Calculated properties

With HSE06 + Boltzmann transport with a constant mean free path, we obtain for antiperovskite La3AlC (geometry optimized at the r²SCAN level) (remark: not checked against measurements) an orbital MR (B ⊥ I, Bλ = 100 T nm, three-axis average) of 5.6 %, an orbital MR (B ⊥ I, Bλ = 1000 T nm, three-axis average) of 110 %, a longitudinal orbital magnetoresistance Δρ/ρ at Bℓ = 100 T nm, averaged over three axes of 3.0 % and a longitudinal orbital magnetoresistance Δρ/ρ at Bℓ = 1000 T nm, averaged over three axes of 23 %. Calculations on the gas-phase reaction YCl2(NH2) → YCl2 + NH2 with a collision-limit estimate on r2SCAN-D4//PBE0-D3(BJ) (remark: not checked against measurements) yield an upper-limit estimate of log10(k_∞ / s⁻¹) at T = 200 °C of -27.1, an upper-limit estimate of log10(k_∞ / s⁻¹) at T = 300 °C of -19.2 and an upper-limit estimate of log10(k_∞ / s⁻¹) at T = 400 °C of -13.8. With HSE06 + Boltzmann transport with a constant mean free path, we obtain for Au4 In6 Rb1 (P-6m2, no. 187) (geometry optimized at the r²SCAN level) (remark: not checked against measurements) an orbital MR (B ⊥ I, Bλ = 100 T nm, three-axis average) of 4.0 %, an orbital MR (B ⊥ I, Bλ = 1000 T nm, three-axis average) of 83 %, a longitudinal orbital magnetoresistance Δρ/ρ at Bℓ = 100 T nm, averaged over three axes of 1.5 % and a longitudinal orbital magnetoresistance Δρ/ρ at Bℓ = 1000 T nm, averaged over three axes of 23 %. Calculations on an isolated Mg⁰–Ga⁰ atom pair (lowest state found, referenced to the free atoms) with scalar-relativistic PBE0 (remark: not checked against measurements) yield an interaction energy at a separation of 0.5 Å of 740.3 eV, an interaction energy at a separation of 0.6 Å of 433.9 eV, an interaction energy at a separation of 0.7 Å of 263.8 eV, an interaction energy at a separation of 0.8 Å of 157.2 eV, an interaction energy at a separation of 0.9 Å of 95.61 eV and an interaction energy at a separation of 1 Å of 60.42 eV. Calculations on an Os atom occupying a Ga lattice site (OsGa) in Ga1 In1 O4 Zn1 (P2/m, no. 10) (ordered cation arrangement, net magnetization 2 μB (q = +1), 3 μB (q = 0)) with HSE06 + one-dimensional multiphonon theory (remark: a lower electronic state was found; such values missed their lab check badly, and real capture can be far faster) yield a direct multiphonon hole capture cross-section at room temperature, charge state 0 of 6.3e-23 cm², a direct multiphonon hole capture cross-section at 150 K, charge state 0 of 3.2e-24 cm², a direct multiphonon hole capture cross-section at 450 K, charge state 0 of 9.4e-22 cm², a nonradiative hole capture coefficient at room temperature, direct multiphonon emission, for a centre initially in charge state 0 of 5.1e-16 cm³/s and a local Arrhenius activation energy of the cross-section for capturing a hole at charge 0, near 300 K of 0.16 eV. Calculations on N_i migration in Ru (P63/mmc, no. 194) with PBEsol on rescaled r2SCAN geometries (remark: the same calculation in r2SCAN missed its lab check on diffusivities) yield a migration barrier for 3D diffusion without ZPE correction of 1.29 eV and a migration energy E_m for three-dimensional diffusion including r2SCAN ZPE of 1.29 eV. Calculations on Mn(MeCp)(CO)3 adsorbed on hydroxylated α-Al2O3(0001), with 15.3 bridging OH per nm² (molecular adsorption, coverage 0.73 nm⁻²) with r2SCAN+rVV10 (remark: not checked against measurements) yield an adsorbate binding energy E_b (more negative = stronger binding) of -0.85 eV. With harmonic transition-state theory on optB88-vdW//rev-vdW-DF2, we obtain for SiBrCl* → SiCl* + Br* on the Si-terminated C54-TiSi2(111) surface (remark: the same calculation in rev-vdW-DF2 missed its lab check on barriers; the saddle has no imaginary mode on a rigid slab; the saddle is mainly another motion than the bond's breaking) a log10 of the rate constant of the forward reaction in s⁻¹ at 200 °C of 7.4, a log10 of the rate constant of the forward reaction in s⁻¹ at 300 °C of 8.4, a log10 of the rate constant of the forward reaction in s⁻¹ at 400 °C of 9.0 and a base-10 logarithm of the per-site reverse rate constant in s⁻¹ at 300 °C and unit coverages of 9.3. Calculations on magnesium-doped ZrO2 in the polar Pca2_1 phase, Mg on 3.12% of cation sites with compensating V_O on 1.56% of O sites (cell and ions relaxed to zero stress, single Zr31MgO63 SQS cell, single-domain state, 1 along the long axis, 3 along P measured from the fluorite phase) with DFT-HSE06 (remark: not checked against measurements) yield an elastic stiffness coefficient c11 (Voigt notation) of 332 GPa, an elastic stiffness coefficient c22 (Voigt notation) of 389 GPa, an elastic stiffness coefficient c33 (Voigt notation) of 391 GPa, an elastic stiffness coefficient c23 (Voigt notation) of 127 GPa, an elastic stiffness coefficient c13 (Voigt notation) of 95 GPa and an elastic stiffness coefficient c12 (Voigt notation) of 126 GPa. Calculations on the reaction (CH3)3CN* → CH3C(CH2)(CH3)N* + H* on Si-terminated tetragonal MoSi2(112) precovered with 16.9 Si per nm² (1.24 nm² cell) with optB88-vdW//rev-vdW-DF2 (remark: the same calculation in rev-vdW-DF2 missed its lab check on clean surfaces' barriers; the layer has a lower arrangement that the search missed; the surface itself rearranges; counts from the reactant's rearranged layer) yield a change in apparent activation energy relative to the clean surface, both measured from the gas phase of -0.30 eV. Calculations on interstitial O in amorphous Ga-Zn oxide (Ga:Zn = 2:1) (charge 0, as a peroxide ion, with O bonded to Ga at 1.90 Å, Zn at 2.15 Å, Zn at 2.31 Å, and O bonded to Zn at 2.01 Å, Zn at 2.04 Å) with DFT-r2SCAN (remark: a learned potential made the glass) yield an O–O bond length of 1.516 Å, a highest harmonic wavenumber of the defect with the host atoms frozen of 815 1/cm and a Bader charge averaged over those O atoms of -0.72 e. With RPBE//r2SCAN+rVV10, we obtain for the etch step NF3(g) → F (on 1 Si) + NF2 (on 1 Si) (NF3 breaking its N-F bond) on adsorbate-free Si(100)-p(2×2), buckled dimers (lateral cell area of 1.18 nm²) (remark: not checked against measurements) an activation barrier relative to the adsorbed state of 0.11 eV, a transition state energy with respect to the separated reactants of 0.38 eV, a reverse activation energy of 4.30 eV and an overall energy barrier (largest energy rise from any state to any later state) of 0.38 eV.